When a Cu interstitial defect next to an Y dopant on a Hf site in monoclinic HfO<sub>2</sub> (charge -1, spin 1/2, about C1 symmetry, nucleus: Hf with 7 O at 2.04 to 2.26 Å, 4.28 Å from the atom with the most spin) is calculated with PBEsol on HSE06 geometries (remark: this charge is never the stable one), the Voronoi spin population of the atom is 0.024 electrons.